Simulation summary

crystal & space group & case & theory & remark & result \\
\hline
CuNiCr4Se8 & F-43m & (110) surface, ending in half a plane of Cr2Se4 over CuNiCr2Se4 & r2SCAN & - & surface energy 0.8 J/m2 \\
wolframite-type InVO4 & P2/c & In on V's site, in the growth that favours it most & r²SCAN with HSE06 band edges & further charges may be stable & formation energy with Fermi level in mid gap 3.09 eV \\
Fe$_2$Ga$_2$S$_5$ & P6$_3$/mmc & - & r²SCAN+rVV10 & - & exfoliation energy 16.9 meV/Å²; exfoliation energy 22 meV/atom; layer states at Fermi level 0.55 per eV per atom; layer work function 4.15 eV; layer thickness between outermost nuclei 11.62 Å \\
hexagonal boron nitride & - & nearest-neighbor Be$_{B}$–H$_{i}$ pair & HSE06 & - & transition level above valence band (0/-2) 4.23 eV; transition level below conduction band (0/-2) 1.32 eV \\
β-silicon carbide & - & Cu$_{Si}$ defect & r²SCAN with HSE06 band edges & - & unpaired electrons (charge +1) 0.00; unpaired electrons (charge 0) 3; unpaired electrons (charge -1) 2; unpaired electrons (charge -2) 1 \\
calcium nitride fluoride (Ca$_2$NF) & Fd-3m & H$_{i}$ defect & DD-RSH-CAM & - & transition level above valence band (+1/-1) 1.98 eV; transition level below conduction band (+1/-1) 1.88 eV \\
Mg$_3$ZnO$_4$(01-18) surface & R-3m & Mg$_3$ZnO$_4$ termination above Mg$_3$ZnO$_4$ & r2SCAN & - & surface energy 1.0 J/m2 \\
AgMg$_2$GaS$_4$ & I-42m & V$_{S}$ defect, at the chemical potential limit most favorable to the defect & r²SCAN with HSE06 band edges & - & formation energy with Fermi level at valence band top (charge +2) 0.04 eV; formation energy with Fermi level at valence band top (charge +1) 1.79 eV; formation energy with Fermi level at valence band top (charge 0) 2.49 eV; formation energy with Fermi level at valence band top (charge -1) 5.54 eV; formation energy with Fermi level at valence band top (charge -2) 9.17 eV \\